First-principles data

cubic Ir (110)/rhombohedral YOF (01-12), fit 3; r2SCAN+rVV10; shortest interfacial contact distance 2.05 Å; interfacial dipole 1.26 eV
cubic LaSe (100)/HfO$_{2}$ (001) (Pbca); r2SCAN+rVV10; shortest interfacial contact distance 2.27 Å; interfacial dipole -1.65 eV
fcc Al (100)/ferroelectric orthorhombic ZrO$_{2}$ (100); r2SCAN+rVV10; shortest interfacial contact distance 1.78 Å; interfacial dipole 0.364 eV
cubic YSe (100)/β-Lu$_{2}$Si$_{2}$O$_{7}$ (110); r2SCAN+rVV10; shortest interfacial contact distance 2.35 Å; interfacial dipole 0.182 eV